crystal & symmetry & theory & result \\
\hline
NaAgTl2S2Se2 & C2, No. 5 & DFT-r2SCAN & average distance from Ag to its 4 nearest neighbors 2.615 angstrom; average distance from Na to its 4 nearest neighbors 2.773 angstrom \\
Rb2Ag2ThO4 (rubidium silver thorium oxide) & C2/m, No. 12 & DFT-HSE06 & average distance from Ag to its 4 nearest neighbors 2.585 angstrom \\